Sr3CaPd4P4 (space group Pmm2) | HISS | atomic volume 21.5 Å3/atom
Ti₆Ta₂Mo (space group P3̄, #147) | PET-OMat-S (machine-learned potential) | atomic volume 17.2 Å3/atom
Ba₆GaBi₂ (space group P6̄2m, #189) | r²SCAN | atomic volume 43.6 Å3/atom
MgInBi (space group F-43m) | PET-OMAD-S (machine-learned potential) | atomic volume 28.7 Å3/atom
In₂Al₂GaP₃S₃ (space group Pmm2, #25) | GGA-PBEsol | atomic volume 22.8 Å3/atom
Zn4SeSTe2 (space group I-4) | HSE | atomic volume 25.0 Å3/atom
Al₅N₂PSbAs (space group Cm, #8) | r²SCAN | atomic volume 16.7 Å3/atom
In₂Au₄BiSb (space group Pmm2, #25) | GGA-PBEsol | atomic volume 23.1 Å3/atom
ZrPdHg2 (space group P4/mmm) | GGA-PBEsol | atomic volume 19.3 Å3/atom
AsPN₂F₄ (space group Cm, #8) | HSE06+D3 | atomic volume 14.7 Å3/atom
LaTa₂Ru₃ (space group P4/mmm, #123) | GGA-PBEsol | atomic volume 17.5 Å3/atom
TiMoSn (space group I4/mmm, #139) | GGA-PBEsol | atomic volume 18.6 Å3/atom
Ta₂Au (space group P4/nmm, #129) | HSE | atomic volume 17.7 Å3/atom
TiBi2 (space group I4/mcm) | r²SCAN | atomic volume 24.2 Å3/atom
Ag₂TlAlS₄ (space group I4̄, #82) | LDA | atomic volume 22.4 Å3/atom
RuAlGa (space group Fdd2, #43) | TM | atomic volume 13.7 Å3/atom